Q: What does DFT (r2SCAN) give for Zr2AgNi3In2 in P-4m2?
A: The average volume per atom is 16 Å³/atom.